DFT results

[r2SCAN+rVV10] substrate-free ZrO₂ film 5 cation layers thick, cut parallel to the (1̄11) plane of the monoclinic P21/c crystal, each surface carrying 1 added H₂O per 44 Å² (remark: not checked against measurements): mean cation–O bond length for 3-coordinate O at the surface = 2.14 Å, avg. Bader charge of surface O (CN = 3) = -1.32 e, mean cation–O bond length for 4-coordinate O at the surface = 2.20 Å, avg. Bader charge of surface O (CN = 4) = -1.35 e, average bond length of surface OH bridging 2 metal atoms = 2.25 Å, ⟨q_Bader⟩ of μ_2-OH at the surface = -0.70 e
[r2SCAN+rVV10] substrate-free HfO₂ film 8 cation layers thick, cut parallel to the (100) plane of the tetragonal P42/nmc crystal, indices based on a 3.6 × 3.6 × 5.2 Å unit cell, +3% in-plane biaxial strain, no adsorbates (remark: not checked against measurements; the film left that phase as it relaxed, and what it became depends on the search): mean cation–O bond length for 3-coordinate O at the surface = 2.16 Å, avg. Bader charge of surface O (CN = 3) = -1.31 e